Simulation summary

We ran PBEsol on the (110) face of RhMnHf2 (space group P4/mmm) (film thickness 4.5 Å) and found that its mean NN distance is 2.549 Å, its separation of the film's two opposite outermost atomic planes is 2.396 Å and its shortest interatomic distance d_min is 2.514 Å.
When the (010) face of Cd2BeMgTe4 (space group Cm) (film thickness 4.4 Å) is calculated with HSE06, the mean NN distance is 2.557 Å, the separation of the film's two opposite outermost atomic planes is 3.298 Å and the shortest interatomic distance d_min is 2.346 Å.